compound, symmetry, system, method, remark, CQ(⁴⁷Ti) [MHz]
rutile TiO2, P42/mnm, "Al on Ti's site next to a vacancy of O, charge 0, spin 1/2, about C1 symmetry, nucleus: Ti with 6 O at 1.91 to 2.01 Å, 3.54 Å from the atom with the most spin", DD-PBE0 on HSE06 geometries, not checked against measurements, 14.8